{"compound": "MnFeP4O12", "space_group": "C2/c", "system": "at 300 K", "method": "r²SCAN+U", "frequency below which phonons contribute 90% of κL in 100 nm grains [1/cm]": 267}
{"compound": "yttrium tungsten nitride (YWN₃)", "space_group": "P2₁/m", "system": "W on the Y site (W_Y), reservoirs: phases into which the host would decompose", "method": "r²SCAN with HSE06 band edges", "formation energy in the +3 charge state with the Fermi level at the valence band maximum [eV]": -1.88, "formation energy in the +2 charge state with the Fermi level at the valence band maximum [eV]": -0.45, "formation energy in the +1 charge state with the Fermi level at the valence band maximum [eV]": 1.28, "formation energy in the 0 charge state with the Fermi level at the valence band maximum [eV]": 3.42, "formation energy in the -1 charge state with the Fermi level at the valence band maximum [eV]": 5.91}
{"compound": "CaGeO₅Zr", "space_group": "P1̄", "system": "Al dopant on a Ge site (Al_Ge), in the growth regime where the defect forms most readily", "method": "r²SCAN with HSE06 band edges", "formation energy in the 0 charge state with the Fermi level at the valence band maximum [eV]": 2.31, "formation energy in the -1 charge state with the Fermi level at the valence band maximum [eV]": 3.62}
{"compound": "lanthanum gold antimonide (La₂Au₂Sb)", "space_group": "P4/mbm", "system": "Mössbauer signal from 197Au nuclei", "method": "r²SCAN+rVV10", "QS(Au) [mm/s]": 1.44, "Au-site Vzz [×10²¹ V/m²]": 12.4, "asymmetry parameter η of the Au EFG tensor": 0.76}
{"compound": "lithium holmium bismuth sulfide (Li₂HoBiS₄)", "space_group": "P2/m", "method": "r²SCAN", "remark": "4f levels left out", "computed band gap including spin-orbit coupling [eV]": 1.72, "computed direct band gap with SOC [eV]": 2.13}
{"compound": "BaFO₄Ru", "space_group": "P1̄", "method": "r²SCAN shifted to the HSE06 gap", "refractive index at 50° from [001] at a wavelength of 589 nm": 1.86, "refractive index at 589 nm in a direction 23° from the b axis": 2.11, "RI at 589 nm (vibration direction 32° from a)": 2.23}
{"compound": "Co-Pt compound CoPt₅", "space_group": "Cmmm", "method": "r²SCAN", "reflectance at a wavelength of 450 nm [%]": 69, "reflectance at a wavelength of 550 nm [%]": 70, "reflectance at a wavelength of 633 nm [%]": 72, "reflectance at a wavelength of 650 nm [%]": 72}
{"compound": "F₅FeO₂Zn", "space_group": "Imma", "method": "r²SCAN+U", "magnetic moment at the O site [μB]": 0.56}